Computed values

| compound | case | functional | remark | result |
|---|---|---|---|---|
| free monolayer of h-BN | one impact of a neutral 25 eV Ar atom, incident along the normal, aimed at a point 0.1 Å from the middle of the widest gap between the top atoms, on a line that passes 1.35 Å from N at the top and 1.38 Å from B at the top, slab at 0 K, depths below the host's highest atom, negative above it | r2SCAN molecular dynamics | one trajectory, not a mean | distance of the incident particle from the nearest target atom 1.2 fs into the simulation 3.49 Å; distance of the incident particle from the nearest target atom 7.1 fs into the simulation 2.90 Å; distance of the incident particle from the nearest target atom 13 fs into the simulation 2.37 Å; distance of the incident particle from the nearest target atom 20.6 fs into the simulation 1.93 Å; distance of the incident particle from the nearest target atom 22 fs into the simulation 1.89 Å; distance of the incident particle from the nearest target atom 49.1 fs into the simulation 2.58 Å |
| reconstructed amorphous Al₂O₃ with F | one impact of a neutral 50 eV Ar atom, normal incidence, impact parameters 0.41 Å to Al (1.6 Å deep) and 1.94 Å to O (0.8 Å deep), slab at 0 K, depth measured from the topmost host atom, positive inward | r2SCAN molecular dynamics | one trajectory, not a mean; a learned potential made the glass | distance of the incident particle from the nearest target atom 0.8 fs into the simulation 3.30 Å; distance of the incident particle from the nearest target atom 5 fs into the simulation 3.11 Å; distance of the incident particle from the nearest target atom 9.2 fs into the simulation 2.57 Å; distance of the incident particle from the nearest target atom 13.4 fs into the simulation 1.95 Å; distance of the incident particle from the nearest target atom 18.7 fs into the simulation 1.38 Å; distance of the incident particle from the nearest target atom 19.6 fs into the simulation 1.37 Å |